Calculated properties

GST124 (R-3m), (10-10) in-plane biaxial strain of +1.5% | DFT (r2SCAN) (remark: doubtful) | average DOS within approximately ±0.2 eV of the Fermi level: 0.315 states/eV per atom
CsCl-type IrAl, -3% [111] uniaxial strain, lateral dimensions fixed | DFT (r2SCAN) (remark: doubtful) | average DOS within approximately ±0.2 eV of the Fermi level: 0.195 states/eV per atom